Simulation summary

With ωB97M(2) with measured sublimation enthalpies and rev-vdW-DF2's formation energy of the solid, we obtain for the reaction 5 Mo(C₆H₆)₂(g) + 3 SiCl₄(g) + 6 H₂(g) -> Mo₅Si₃(s) + 10 C₆H₆(g) + 12 HCl(g), per formula unit of Mo₅Si₃ (remark: the same calculation in ωB97M-V missed its lab check) an enthalpy of reaction at 298 K of -0.62 eV. With r2SCAN+rVV10, we obtain for isolated Cs atom on defective free-standing ML GaSe (one V_Se, upper face) (remark: not checked against measurements; may not be converged) an energy barrier for penetration through the sheet from above, measured from the landing site of 5.20 eV and an out-of-plane diffusion barrier across the sheet from the bottom side, from the landing site of 5.09 eV. With HSE06 ΔSCF on r2SCAN geometries, we obtain for N on As's site next to Te on As's site in zinc-blende GaAs (space group F-43m) (charge +1, atom: Ga with 1 N at 2.03 Å, 2 As at 2.48 Å and 1 Te at 2.74 Å, 2.0 Å from the defect) (remark: such values missed their lab check, which had only other elements; one k-point can split like atoms by about 0.3 eV) a binding-energy shift of the Ga 2p photoemission peak from its position in the defect-free material of 0.79 eV. With HSE06, we obtain for Rh on Mg's site in rutile MgF2 (space group P42/mnm) a FWHM at 300 K of the luminescence from electron capture by a centre of charge +1 of 1.01 eV. Calculations on a Pt atom (in a molecule with no bond to the surface; bonded to 8 C) of intact adsorbed Pt(MeCp)Me3 on clean NiAl(110) (coverage 1.08 × 10¹⁴ cm⁻²) with r2SCAN+rVV10 yield a smallest bonded Pt–C distance of 2.05 Å, a longest Pt-C bond distance of 2.36 Å and a height along the surface normal, measured from the adsorbate-free slab's topmost heavy atom of 5.2 Å. With r2SCAN with a full core hole, we obtain for an O atom (neighbours In at 2.15 Å (which has 5 O), In at 2.19 Å (5 O), In at 2.23 Å (5 O), In at 2.62 Å (5 O); 1.94 Å from the defect) at an O vacancy (charge 0; the missing O was bonded to 4 In; nearest metals In at 2.0 Å, In at 2.1 Å, In at 2.3 Å, In at 2.4 Å and In at 3.5 Å) in indium zinc oxide (amorphous, 5 In per 1 Zn) (1 eV broadening, energies calibrated against the measured ZnO peak) (remark: not checked against measurements; a learned potential made the glass; it may ionize in a larger cell) an O K-edge absorption cross section at the 1st of 2 peaks of 1.18 Mb and an O K-edge XAS intensity at the top of peak 2 of 2 (as a cross section) of 0.57 Mb. With r2SCAN + SOC + Boltzmann transport, we obtain for HfAu₃ (space group No. 59) (axes labelled so that a is shorter than b) (remark: the same calculation in r2SCAN missed its lab check) an EMFP at 295 K, ∥ a (ρλ product / phonon-limited resistivity) of 7.01 nm, an EMFP at 295 K, ∥ b (ρλ product / phonon-limited resistivity) of 5.95 nm, a phonon-limited electron mean free path at 295 K along the c axis, calculated as ρλ divided by the phonon-limited resistivity of 6.10 nm, a current-weighted electron mean free path along the a axis at 295 K of 7.50 nm, a b-axis electron mean free path at 295 K (current-weighted average) of 6.61 nm and a c-axis electron mean free path at 295 K (current-weighted average) of 6.54 nm. Calculations on Pca2₁ HfO₂ with 12.5% Ce on the cation sites ((001) film, -2% epitaxial strain, one Hf₂₈Ce₄O₆₄ SQS supercell) with r2SCAN+rVV10 yield a Bader charge of Ce (average) of 2.41 e, a Bader charge of Hf (average) of 2.72 e and a Bader charge of O (average) of -1.34 e. With HSE06 ΔSCF on r2SCAN+rVV10 geometries, we obtain for a C atom (in C8H21HfN2O2; bonded to 2 H, O and C; one of 2 alike) of the adsorbed product of the step O-Hf(NEtMe)3* + glycol → O-Hf(NEtMe)2(OCH2CH2OH)* + HNEtMe (earlier: Hf(NEtMe)4 binds at O-H and loses NEtMe as HNEtMe) on (101) face of alpha-cristobalite SiO₂ carrying 4.9 hydroxyls per square nanometre as single silanols (coverage 0.61 × 10¹⁴ cm⁻²) (remark: not checked against measurements; the product may have lower forms) a core-level C 1s binding-energy shift (relative to C bonded to 2 H, O and C in gaseous glycol, a mean over 2 such atoms) of -0.02 eV. Calculations on a nitrogen–tin defect pair (N_Ge–Sn_Ge) in diamond-cubic Ge (total spin moment of 0 μB in the +1 charge state and 1 μB in the 0 charge state) with HSE06 (remark: such values missed their lab check) yield a FWHM at 0 K of the luminescence from electron capture by a centre of charge +1 of 0.05 eV and a full width at half maximum of the emission band at 0 K for hole capture at charge 0 of 0.06 eV. With r2SCAN, we obtain for wurtzite GaN with Zn on 16.7% of the cation sites and Ti on 16.7% of the cation sites ((0001) film at 0% biaxial strain, one quasi-random Ga32Zn8Ti8N48 cell, lowest unconstrained path found for polarization reversal in 48 formula units) (remark: not checked against measurements) an energy barrier to polarisation reversal, ΔEb of 93.6 meV per formula unit. With r2SCAN+rVV10, we obtain for the reaction Si-O + HF → Si-F + H-O of one molecule with one Si-O bond in amorphous-phase Na₂Si₂O₅ (mean from a sample of 3 typical bonds) (remark: barely checked against measurements; a learned potential made the glass; probably about 0.2 eV too low, to judge by coupled cluster on molecules; the search is unsure in glasses with a metal; at some sites a higher saddle may lie on the way) an energy of the activated complex relative to the free gas and the bare glass of 0.67 eV.